Computed values

DFT (PBE) run on KFe2As2 in I4/mmm, #139, -1.5% axial strain in the [110] direction finished: average volume per atom = 19.7 Å³/atom
PBE+rVV10L run on Ru3Co in Imm2, #44, -3% axial strain in the [010] direction finished: magnetic moment = 0.17 Bohr magnetons per atom
HSE06@PBE run on HfSn3S8, isolated sheet finished: ionization energy = 7.37 eV
DFT (PBE) run on In2Ga2P3Sb in P1, #1, at the lattice parameters of In2Ga2As3Sb finished: mean distance to the closest neighbouring atom = 2.564 Å, ⟨d⟩ from the P site to its 4 NNs = 2.585 Å
WC run on AuO2 in I41/amd, #141 (remark: doubtful: it includes the strain energy of another functional's geometry) finished: total energy with respect to the Fd-3m structure = 16.80 meV atom⁻¹
PET-MAD-S 1.6 (machine-learned potential) run on Zn4Ta2O9 in P-3c1, -1.5% biaxial strain in the (0001) plane, other dimensions held finished: strain energy = 6.973 meV atom⁻¹, half-trace of the in-plane stress tensor (compression negative) = -7.097 GPa
DFT (PBEsol) run on SnSiO4 in P21, at 2.5 GPa finished: average volume per atom = 12.0 Å³/atom
DFT (PBEsol) run on SnSi3 in Cm finished: average volume per atom = 23.2 Å³/atom